Simulation summary

1. bare monoclinic-phase HfO<sub>2</sub> (001) substrate, F atom (bonded to 2 Hf of the surface; one of 3 alike) of reacted NF3 (split into N (on O) and 3 × F (on Hf)), coverage 0.95 × 10¹⁴ cm⁻²: r²SCAN on r²SCAN+rVV10 geometries (remark: the surface is metastable, as it has a lower form; other products may be lower) net Bader charge of the fluorine atom in the ground state -0.74 e, Bader atomic charge q(F) in the core-hole final state, hole charge counted 0.00 e, adsorbate Bader electron gain in the core-hole state (overstates charge transfer) 0.22, initial-state ΔBE(F 1s) range across like atoms (max − min) 0.06 eV